Cu2Mg2(SO4)3 (space group Pbcn) by derived from HSE06, and from the study of self-trapping (r²SCAN, with the carrier's self-interaction removed), with any spin-orbit correction -> theoretical band gap, with any spin-orbit shift, less the depth of the self-trapped hole's level 2.23 eV
trigonal LiTlBaMg(PO4)2(SO4) (space group P-3), (0001) facet by r²SCAN+rVV10 -> semilocal ionisation energy 7.37 eV, semilocal electron affinity 4.92 eV
rhombohedral CuBe3AlO5(01-12) (space group R-3m) by r2SCAN meta-GGA -> surface energy 1.46 J/m²
V8Ru4Pd3 (space group I4/mmm) by r2SCAN meta-GGA -> energy of formation -0.27 eV per atom